Calculated properties

Within DFT (r2SCAN), an O atom (bonded to 4 In; 2.75 Å from the defect) at interstitial H (charge +1; as a hydroxyl; nearest metals Ga at 2.4 Å, In at 2.6 Å, In at 2.7 Å, In at 2.8 Å and In at 3.1 Å) in In-Ga-O in the amorphous phase (In:Ga at. ratio 3:1) (remark: not checked against measurements; a learned potential made the glass; without the cell's charged background, about 0.2 eV higher per unit of positive charge; with the core hole its sign may differ) is found to have an initial-state O 1s binding-energy shift (relative to its element's mean in the defect-free film) of -0.17 eV and an initial-state O 1s binding-energy shift (relative to the same atom without the defect) of 0.17 eV.

Within rev-vdW-DF2 with HSE06 band edges, a potassium interstitial defect in galena (lead monosulfide) (Fm-3m, No. 225) (using elemental reference phases for the atomic chemical potentials) (remark: a lower state may be missing; not checked against measurements) is found to have a formation energy with Fermi level in mid gap of 1.04 eV and a most stable charge with Fermi level in mid gap of 1 e.

the reaction Co(acac)2* → Co(CH3C(O)CHC(CH2)O)(acac)* + H* on Si-terminated CoSi2(111) precovered with 4.7 I per nm² (1.49 nm² cell, acac: acetylacetonate) was studied in optB88-vdW//rev-vdW-DF2 (remark: the same calculation in rev-vdW-DF2 missed its lab check on clean surfaces' barriers; the layer rearranges into a higher form than its reference, and a lower one may exist; it binds differently on the clean surface), where its energy of the transition state less that on the clean surface, both relative to the gas equals 1.16 eV.

Within CCSD(T)//ωB97X-D3(BJ), the gas-phase reaction TaF3I2 + HI → TaF2I3 + HF (remark: the same calculation in ωB97M-V missed its lab check on activation energies; its basis overbinds saddles with such heavy atoms, so the barrier is probably too low) is found to have an activation enthalpy at 298 K (from separated reactants, singlet path) of 32.1 kJ/mol.

a C vacancy near the 4H-SiC/nitrided SiO2 interface, polar faces (6.4 Å into the 4H-SiC from interface 1, the Si face, (0001), of 4H-SiC against nitrided SiO2, at a site bonded to 4 Si, Fermi level at the VBM of 4H-SiC, against graphite) was studied in DFT (r2SCAN) (remark: one site in one model; not checked against measurements), where its formation energy (charge +2) equals 2.32 eV, its formation energy (charge +1) equals 3.35 eV, its formation energy (charge 0) equals 4.59 eV, its formation energy (charge -1) equals 6.87 eV and its formation energy (charge -2) equals 9.31 eV.

The reaction O-H* + O-SiH2(NEt2)* → (O)2SiH2* + HNEt2 (later ligand exchange; following O-H* + SiH2(NEt2)2 → O-SiH2(NEt2)* + HNEt2; the grafted Si is bonded to one O of the surface) on (101) face of α-cristobalite (SiO2) bearing 4.9 single silanols (≡Si–OH) per square nanometre (A_cell = 1.63 nm²) was studied in r2SCAN+rVV10, where its zero-point correction to the activation barrier equals 0.07 eV and its zero-point correction to the reaction energy (to the separated products) equals 0.02 eV.

ZB ZnO containing 4.17% sodium and 4.17% yttrium (cation basis) (0 GPa, Zn44Na2Y2O48 quasirandom supercell, single configuration) was studied in r2SCAN+rVV10, where its effective coordination number of O equals 3.9 and its mean bond length of O equals 1.977 Å.

the aqueous cleavage of the Si-P bond of Si(OH)3-PH2 (a cluster model of phosphorus-doped silicon) by HF2⁻ (3 further explicit waters, etchant at 1 mol/L, associative path) was studied in r2SCAN-D4/SMD//B3LYP-D4 (remark: this method missed its lab check), where its Gibbs energy of the reactant complex relative to the separated reactants (25 °C) equals 0.1 kJ/mol, its Gibbs energy of the first transition state relative to the separated reactants (Si-F forms, 25 °C) equals 47.0 kJ/mol, its Gibbs energy of the first intermediate relative to the separated reactants (adduct, 25 °C) equals 25.5 kJ/mol, its Gibbs energy of the second transition state relative to the separated reactants (Si-P breaks, 25 °C) equals 37.3 kJ/mol, its Gibbs energy of the second intermediate relative to the separated reactants (with the bond broken and a new group on the center, 25 °C) equals 13.9 kJ/mol and its Gibbs energy of the third transition state relative to the separated reactants (H transfer, 25 °C) equals 11.7 kJ/mol.